We ran DFT (PBEsol) on O at the Σ19 (116)[1-10] symmetric tilt grain boundary in bcc Mo (one segregated atom for every 0.61 nm² of boundary) (remark: the same calculation in r2SCAN missed its lab check) and found that its segregation energy from an interstitial site in bulk Mo (negative if bound) (most stable site) is -2.64 eV.